Simulation summary

Compound  Space group  Theory  Result
MnAu2  I4/mmm  DFT (r2SCAN)  electric field gradient V_zz at Mn 0.34 ×10²¹ V/m²; EFG asymmetry (Mn) 0.00; absolute value of eQV_zz/h at the manganese nucleus 2.75 MHz; max. NQR freq. (Mn) 0.825 MHz
Na2PuBr5  Cmcm  hybrid DFT (HSE06)  computed electronic band gap 3.50 eV
K3Li2HgF9  P-3m1  DFT (r2SCAN)  volume 13.9 Å^3/atom
LaCu5Al7  Imm2  DFT (r2SCAN)  Cu–Al nearest-neighbor distance 2.52 Å; minimum Cu–Cu interatomic distance 2.54 Å; minimum Al–Al interatomic distance 2.63 Å; La–Al nearest-neighbor distance 3.04 Å